Formula  Symmetry  Case  Method  Result
TiSiC2  R3m  (0001) biaxial strain, ε = -1%  SevenNet-l3i5 (machine-learned potential)  E_strained − E_unstrained 2.526 meV atom⁻¹; mean in-plane stress (negative in compression) -3.469 GPa
LiTi2As3  P-4m2  -  PET-OMat-S (machine-learned potential)  volume 16.6 Å³/atom